Computed values

crystal, symmetry, functional, remark, mean electron effective mass [m_e]
RhAgS2, "R-3m, No. 166", r²SCAN, -, 0.30
TlPS2Se2, "C2, No. 5", TM, doubtful, 0.24
CdSrO2, "Pnma, No. 62", r2SCAN+D3(BJ)-ATM, -, 0.29
HfMg6O8, "Fm-3m, No. 225", HISS, -, 0.39
Li2KSb, "Pmmn, No. 59", PBEsol+D3, -, 0.28
Mg2Si2PSbAs2, "C2, No. 5", GGA-PBEsol, -, 0.26
W2ScNaO8, "I-4, No. 82", r²SCAN, -, 2.08
PbTl2I4, "C2/m, No. 12", r2SCAN+SOC, -, 0.30
Sc2Mg3O6, "R3m, No. 160", r²SCAN, -, 0.79
Ga2BP3, "I-4m2, No. 119", LDA, -, 0.32
BaPH, "R3m, No. 160", GGA-PBEsol, -, 0.42
GaAuZr, "F-43m, No. 216", GGA-PBEsol, -, 0.36
MgCsRbBr3Cl, "Imm2, No. 44", r²SCAN, -, 0.38
Ag2TlCsBr3Cl, "P1, No. 1", r²SCAN, -, 1.45
Y6MoO12, R-3, LDA, doubtful, 3.22
Zr2N2O, "I4/mmm, No. 139", LDA (VWN), doubtful, 0.33